Simulation summary

crystal  case  method  remark  Fermi level above the amorphous HfO₂ VBM at which charge states 0 and -2 have equal formation energy [eV]
a-HfO₂/a-SiO₂ interface with a nearby oxygen vacancy  d_int = 0.8 Å (in a-SiO₂, from interface #1)  r²SCAN  one site in one model; one charge is only metastable; a lower state of another sort isn't counted; the same calculation in HSE06 missed its lab check  4.87